## lutetium gallium carbide LuGaC [P21/m]
r²SCAN results
volume: 15.0 Å³ per atom